First-principles data

We ran DFT (r2SCAN) on low-temperature phase manganese bismuth and found that its shear modulus is 26 GPa and its Young's modulus is 66 GPa. When cubic MgCu3 (Pm-3m) is calculated with DFT (r2SCAN), the shear modulus is 42 GPa and the Young's modulus is 111 GPa.